Simulation summary

r2SCAN run on Ba6Au2Al [Fmmm, orthorhombic], V_Ba^{0} (9-fold site), 27-atom host supercell, chemical potentials taken from the elemental phases finished: formation energy = 1.0 eV
HSE06 run on HfIr3B4 [P-3, trigonal], V_Ir^{0}, 48-atom host supercell, chemical potentials taken from the elemental phases (remark: doubtful: it includes the strain energy of another functional's geometry) finished: formation energy = 2.9 eV
PBEsol run on ScPt2Zn3 [P6/mmm], neutral Sc-on-Zn antisite, 36-atom cell, from the pure elements finished: formation energy = -0.3 eV
PET-OMat-S (machine-learned potential) run on ordered HfS1.6Se0.4, V_Se^{0} in a sheet, 30-atom host supercell, chemical potentials taken from the elemental phases finished: formation energy = 3.0 eV
LDA run on AlB3P4 [R3m], neutral B vacancy (site 1 of 3), 32-atom cell, from the pure elements (remark: doubtful: it includes the strain energy of another functional's geometry) finished: formation energy = 2.9 eV
r2SCAN run on Ag6ZnGa [P4/mmm, tetragonal], H_i^{0}, 32-atom host supercell, chemical potentials taken from the elemental phases finished: formation energy = 0.8 eV
PBEsol run on YPd5Sn [P4/mmm, tetragonal], Pd_Sn^{0}, 28-atom host supercell, chemical potentials taken from the elemental phases finished: formation energy = 3.2 eV
PBEsol run on MnRu2As [P4/mmm, tetragonal], V_As^{0}, 32-atom host supercell, chemical potentials taken from the elemental phases finished: formation energy = 1.3 eV
N12 run on Sc3GaAl2N6 [P-3m1, trigonal], V_Sc^{0} (site 1 of 2), 48-atom host supercell, chemical potentials taken from the elemental phases (remark: doubtful: it includes the strain energy of another functional's geometry) finished: formation energy = 8.5 eV
SevenNet-0 (machine-learned potential) run on NbW2MoTe8 [P3m1, trigonal], Nb_Te^{0} (site 4 of 8), 36-atom host supercell, chemical potentials taken from the elemental phases (remark: doubtful: it includes the strain energy of another functional's geometry) finished: formation energy = 2.4 eV
r2SCAN run on VHfTaC3 [P3m1, trigonal], v_V^{0} (site 1 of 2), 48-atom host supercell, chemical potentials taken from the elemental phases finished: formation energy = 5.6 eV
AM05 run on PbCd2Hg2Se5 [P1, triclinic], V_Cd^{0} (site 2 of 2), 30-atom host supercell, chemical potentials taken from the elemental phases (remark: doubtful: it includes the strain energy of another functional's geometry) finished: formation energy = 2.1 eV
PBEsol run on In7As5Sb2 [Cm, monoclinic], V_Sb^{0} (site 1 of 2), 42-atom host supercell, chemical potentials taken from the elemental phases (remark: doubtful) finished: formation energy = 1.4 eV
r2SCAN+SOC run on ordered Hf0.75Zr0.25C [Pm-3m, cubic], V_C^{0} (next to 4 Hf and 2 Zr), 32-atom host supercell, chemical potentials taken from the elemental phases finished: formation energy = 1.6 eV
r2SCAN run on Ta3Sn [P4/mmm, tetragonal], V_Sn^{0}, 32-atom supercell, Ta-rich conditions finished: formation energy = 3.1 eV
PBEsol run on Mg8YAg4 [C2/m], neutral Ag vacancy, 26-atom cell, from the pure elements finished: formation energy = 1.4 eV
HSE06 run on Y2PdAu3Ga4 [P-4m2], neutral Au-on-Y antisite, 30-atom cell, from the pure elements (remark: doubtful: it includes the strain energy of another functional's geometry) finished: formation energy = 3.4 eV
PET-OMat-S+D3(BJ) (machine-learned potential) run on Cd5Zn3Se6Te2 [R3m, rhombohedral], Te_i^{0}, 48-atom host supercell, chemical potentials taken from the elemental phases finished: formation energy = 1.3 eV
r2SCAN+SOC run on CaPt2ZnSi [P4/nmm, tetragonal], Zn_i^{0}, 30-atom host supercell, chemical potentials taken from the elemental phases (remark: doubtful: it includes the strain energy of another functional's geometry) finished: formation energy = 1.9 eV
HSE06 run on Zr3SnTe8 [P63mc], neutral Ar interstitial, 24-atom cell, from the pure elements (remark: doubtful: it includes the strain energy of another functional's geometry) finished: formation energy = 2.0 eV
r2SCAN run on MgCd2Zn4Te7 [R3m, rhombohedral], O_i^{0}, 42-atom host supercell, chemical potentials taken from the elemental phases finished: formation energy = -0.5 eV
r2SCAN+rVV10 run on NaFe2BiO6 [R3, rhombohedral], V_Na^{0}, 40-atom host supercell, chemical potentials taken from the elemental phases (remark: doubtful: it includes the strain energy of another functional's geometry) finished: formation energy = 4.5 eV
PBEsol run on Mn6FeGaN2 [Fm-3m, cubic], Ga_Fe^{0}, 40-atom host supercell, chemical potentials taken from the elemental phases (remark: doubtful) finished: formation energy = -1.2 eV
HSE06 run on Pb7Bi4Se13 [P-1, triclinic], Se_Bi^{0} (site 1 of 2), 48-atom host supercell, chemical potentials taken from the elemental phases (remark: doubtful: it includes the strain energy of another functional's geometry) finished: formation energy = 2.0 eV
rVV10 run on HgSe [Pnma, orthorhombic], Hg_i^{0}, 32-atom supercell, Hg-rich conditions finished: formation energy = 1.1 eV
PBEsol run on Ga3AlN2Sb2 [P1, triclinic], V_N^{0} (site 2 of 4), 32-atom host supercell, chemical potentials taken from the elemental phases finished: formation energy = 1.5 eV
r2SCAN+D3(BJ)+SOC run on Cd3HgZnS5 [P1, triclinic], Zn_Cd^{0} (site 1 of 3), 30-atom host supercell, chemical potentials taken from the elemental phases (remark: doubtful: it includes the strain energy of another functional's geometry) finished: formation energy = -0.2 eV
LDA run on K2Na2SSe [P4mm, tetragonal], H_i^{0}, 24-atom host supercell, chemical potentials taken from the elemental phases (remark: doubtful: it includes the strain energy of another functional's geometry) finished: formation energy = 1.5 eV
HSE06 run on LaIrGe2Si [I4mm, tetragonal], Si_Ge^{0}, 25-atom host supercell, chemical potentials taken from the elemental phases (remark: doubtful: it includes the strain energy of another functional's geometry) finished: formation energy = -0.2 eV
PBEsol run on Ca3Mg7Ag4 [C2/m], neutral Mg interstitial, 42-atom cell, from the pure elements finished: formation energy = 0.6 eV
PBEsol run on ZrTiPd2Cu2Al2 [P-4m2, tetragonal], Cu_Ti^{0}, 32-atom host supercell, chemical potentials taken from the elemental phases finished: formation energy = 1.5 eV
rev-vdW-DF2 run on W3Mo2S5Se5 [Cm, monoclinic], S_Se^{0} (site 2 of 5), 30-atom host supercell, chemical potentials taken from the elemental phases finished: formation energy = -0.6 eV